Calculated properties

With rev-vdW-DF2//r²SCAN+rVV10, we obtain for (cyclopentadienyl)tris(dimethylamido)hafnium adsorbed on a full inhibitor layer of acetylacetone (enol) (bound by Hacac → C5H7O2* + ½ H2; 2.5 per nm²), less one molecule per cell, on clean Ru(0001) surface (1.57 nm² cell) (remark: not checked against measurements) a molecular adsorption energy (negative if bound) of -0.94 eV. With r²SCAN on r²SCAN+rVV10 geometries, we obtain for a surface N atom (bonded to H and Si, and to Hf of the adsorbate; accepting an H bond from N; 0.1 Å above the adsorbate-free surface's top heavy atom) beside the adsorbed product of the step N-H* + Hf(NEtMe)4 → N-Hf(NEtMe)3* + HNEtMe on NH2- and NH-covered beta-phase Si3N4(0001) (6.0 and 6.0 per nm², respectively) (coverage 0.67 per nm²) (remark: the product may have lower forms) a Bader charge of N (ground state) of -1.80 e and a Bader charge of N (with the core hole, counting its charge) of -1.47 e. With PBE0-D3(BJ)//ωB97X-D3(BJ), we obtain for the reactant complex (RC) for MoCl5 + C6H5OH → Mo(OC6H5)Cl4 + HCl in the gas phase (doublet; second reactant: a molecular model of a phenolic hydroxyl; surface modeled: an oxidised carbon mask, or a resist) (remark: not checked against measurements) an enthalpy at 298 K relative to the separated reactants of -46.8 kJ/mol. Calculations on interstitial O in amorphous In-Ga-O with an In/Ga atomic ratio of 1/5 (at a site where it rests at charge 0 as a peroxide ion, with O bonded to Ga at 1.99 Å, Ga at 2.07 Å, and O bonded to Ga at 1.88 Å, Ga at 2.34 Å) with HSE06 (relaxed in HSE06) (remark: a learned potential made the glass; not checked against measurements, and a related check on crystals missed; one site in one model; a lower form of another sort isn't counted) yield an effective correlation energy U of -0.47 eV. Calculations on the transition state in the aqueous oxidation of the Ge-Si bond of GeH(SiH3)2-SiH3 (a cluster model of SiGe) by peracetic acid (3 further explicit waters, etchant at 1 mol/L, one-step oxidation; at this point: Ge-O forms, Si-O forms, Ge-Si breaks, O-O breaks and H transfer) with ωB97M-V/SMD//B3LYP-D4 yield a Ge-Si Wiberg bond order (bond to the leaving group) of 0.74, an intrinsic atomic orbital charge on the central Ge of -0.14 e, an intrinsic atomic orbital charge on the leaving Si of 0.66 e and a Ge-O Wiberg bond order (forming bond) of 0.14. With HSE, we obtain for Ni on Si's site in diamond cubic Si in Fd-3m (net spin 0 μB at charge 0 and 1 μB at charge -1) (remark: the spin is unsure) a mass-weighted displacement ΔQ between the charge states (0/-1) of 2.68 amu^½ Å and a largest displacement of an atom between the charge states (0/-1) of 0.17 Å. Calculations on interstitial H at the coincidence interface of B20 CoSi(001) with Ta-terminated WC-type TaN(0001) (one solute atom per 1.54 nm², matched at 8:21 surface cells, rotated by 0°, TaN strained by -0.5% and -1.5%) with r²SCAN (remark: not checked against measurements; an idealized interface, with no sites tried inside the TaN; the host has moments that may be an artifact; the interface was relaxed in a higher electronic state; the conductor would break within itself first) yield a free-surface segregation energy from an interstitial site in bulk CoSi (negative if bound) (solute on the TaN fracture surface) of -2.37 eV. With r²SCAN, we obtain for an oxygen vacancy adjacent to a hydrogen interstitial defect in ordered Hf0.5Zr0.5O2 in #7 (polar orthorhombic phase, Hf and Zr in alternate (001) planes, charge -2, at a 3-fold site of O, C1 symmetry, local vibrational mode: the 2nd highest of 2) an isotope shift of the harmonic wavenumber (D in place of the defect's H) of -331.6 cm-1 and a harmonic H/D wavenumber ratio (D in place of the defect's H) of 1.399. Calculations on an oxygen divacancy in beta-Ga2O3 (charge 0, on the O site with 3 Ga at 1.84 to 1.94 Å, atom: Ga with 3 O at 1.89 to 1.93 Å and 1 Ga at 2.49 Å, 1.6 Å from the defect) with r²SCAN (remark: the vacancy's electrons may be shared out unevenly) yield a Bader charge of Ga (ground state) of 1.32 e and a change in the Bader charge of Ga (from the perfect crystal) of -0.59 e. Calculations on the •Si≡Si3 defect near the HfSiO4/Si(001) interface (0.6 Å into the Si from interface 1, the upper (001) face of Si against HfSiO4, total charge 0, reaction: Si• + H2O → Si-OH + H) with HISS + transition-state theory with a kT/h prefactor (remark: one path at one site in one model; the released atom ends up bonded, not free; an end point may not be fully relaxed; more than one step, with one saddle converged; the path dips below its end; the products have a lower arrangement; not checked against measurements) yield a log10 of the zero-point-corrected reverse rate per second (at 125 °C) of 4.8 and a log10 of the zero-point-corrected reverse rate per second (at 400 °C) of 8.4. Calculations on gaseous HfCl3(Me-amd)⁺ (doublet, cation of: trichloro(N,N'-dimethylacetamidinato)hafnium) with ωB97X-D3(BJ) yield a shortest Hf-Cl distance (center to ligand) of 2.304 Å, a longest Hf-Cl distance (center to ligand) of 2.319 Å, a shortest Hf-N distance (center to ligand) of 2.301 Å, a longest Hf-N distance (center to ligand) of 2.318 Å, a smallest Cl-Hf-Cl angle of 108 degrees and a largest Cl-Hf-Cl angle of 114 degrees. With r²SCAN + spin-orbit coupling, we obtain for InMgLi2 in #225 (remark: not checked against measurements) a squared Drude plasma energy of 44.2 eV². Calculations on charge-compensated La/Si co-doped polar orthorhombic Hf0.5Zr0.5O2 (Pca2_1) with La on 6.25% and Si on 3.12% of cation sites and vacancies on 1.56% of O sites (stress-free, one quasi-random Zr15Hf14La2SiO63 cell) with GGA-PBEsol (remark: not checked against measurements) yield a Hill bulk modulus of 191 GPa and a Hill shear modulus of 87 GPa. Calculations on the C + Mn system (two neutral atoms in free space) (lowest electronic state found, relative to the separate atoms) with scalar-relativistic MP2 (remark: not checked against measurements; far from CCSD(T), as second order isn't enough) yield an interaction energy (1 Å apart) of 13.57 eV and an interaction energy (1.1 Å apart) of 5.711 eV. Calculations on an intermediate complex in the gas-phase protolytic reaction between NbI5 and N2H4 forming Nb(NH2NH)I4 and HI (singlet, whose only reacting bonds are the old H-N and the new Nb-N) with r²SCAN-D4//ωB97X-D3(BJ) (remark: not checked against measurements) yield an enthalpy at 298 K relative to the separated reactants of -82.8 kJ/mol. With HSE, we obtain for a copper-for-zirconium substitution in monoclinic ZrO2 in #14 (charge 0, spin 1/2, about C1 symmetry, nucleus: O with 3 Zr at 2.07 to 2.18 Å, 2.67 Å from the atom with the most spin) a principal ¹⁷O hyperfine value (smallest in size) of -0.46 MHz, a principal ¹⁷O hyperfine value (middle in size) of -0.82 MHz, a principal ¹⁷O hyperfine value (largest in size) of -15.9 MHz and a core-polarization part of the isotropic ¹⁷O hyperfine coupling of 4.11 MHz.